Formula; Space group; Theory; Result
Sn2SiTe6; No. 15; r2SCAN+rVV10; "density 5.24 g/cc; energy relative to the most stable decomposition products 97 meV atom⁻¹; atomization energy per atom 3.05 eV/atom"
AgAlSeS; No. 9; phonons at Γ and the response to a field (r2SCAN+rVV10); "static dielectric constant εs (AMSET input) 8.0; effective POP energy 34 meV"
Sb2AsS2; No. 12; hybrid DFT (HSE06); theoretical minimum direct band gap 0.88 eV
Rb2InGe4As7; No. 8; r2SCAN+rVV10; "phonon MFP at 50% of cumulative κL at 300 K from the Boltzmann transport equation with r2SCAN 14.5 nm; fractional four-phonon contribution to the inverse lifetime of heat-carrying phonons at 300 K from Boltzmann transport theory at the r2SCAN level 12.0 %"
Zr3AlN; No. 221; DFT (r2SCAN); magnetic moment 0.00 μB/atom
Sb2Si2Te5(0001) surface; No. 164; r2SCAN+D4; ionisation energy 4.53 eV
BaIrO4; No. 2; DFT (r2SCAN); "density 6.62 g/cc; energy relative to the most stable decomposition products 71 meV atom⁻¹; atomization energy per atom 5.00 eV/atom"
Hg3SiS2F6; No. 164; r2SCAN+rVV10; formation energy per atom -1.99 eV/atom